{"compound": "ordered CdSn0.5Ge0.5Br4", "space_group": "P-1, no. 2", "method": "HSE06 hybrid DFT", "remark": "doubtful: it includes the strain energy of another functional's geometry", "ΔH_mix relative to CdGeBr4 (C2/m) and CdSnBr4 (C2/m) [meV/atom]": 3.146}
{"compound": "CSi6Sn", "space_group": "P-42m, no. 111", "method": "DFT (PBEsol)", "B0 [GPa]": 96}
{"compound": "AlGeNi", "space_group": "F-43m, no. 216", "method": "HSEsol", "remark": "without LO-TO splitting", "maximum zone-center phonon frequency (no LO-TO splitting) [cm⁻¹]": 300}
{"compound": "ordered Cs0.5K0.5Br", "space_group": "R-3m, no. 166", "method": "HSE06 hybrid DFT", "electron effective mass [m0]": 0.38}
{"compound": "CuMg4Zn", "space_group": "I422, no. 97", "method": "PET-OMat-S (machine-learned potential)", "minimum optical phonon frequency ω_min at the Γ point (imaginary modes negative) [cm⁻¹]": 121.4}
{"compound": "ordered YFe2Si1.5Ge0.5", "space_group": "Amm2, no. 38", "system": "(001) in-plane biaxial strain of +2.4%, no out-of-plane cell relaxation", "method": "PET-OMat-S (machine-learned potential)", "minimum optical phonon frequency ω_min at the Γ point (imaginary modes negative) [cm⁻¹]": 103.5}
{"compound": "K2CaCdBiSb", "space_group": "I212121", "method": "SevenNet-l3i5 (machine-learned potential)", "heat of formation [eV per atom]": -0.62}
{"compound": "Ag2Ga2La", "space_group": "I4/mmm, no. 139", "method": "HISS", "theoretical Eg [eV]": 0.00}
{"compound": "Mo2Cr3Fe", "space_group": "R-3m", "system": "-3% uniaxial strain along [11-20]", "method": "PET-OMat-S (machine-learned potential)", "energy difference ΔE with respect to the unstrained lattice [meV/atom]": 8.368, "applied uniaxial stress (σ > 0 for tension) [GPa]": -7.195}
{"compound": "Pb3SiGe8", "space_group": "P1", "method": "HSE06 hybrid DFT", "heat of formation [eV per atom]": 0.18}
{"compound": "CdIn2O6Si", "space_group": "R3, no. 146", "method": "rVV10", "theoretical smallest valence-to-conduction band gap at the same k-point [eV]": 1.598}
{"compound": "AgBaS2SeY", "space_group": "Cmcm, no. 63", "method": "CAM-B3LYP", "atomic volume [Å³/atom]": 26.4}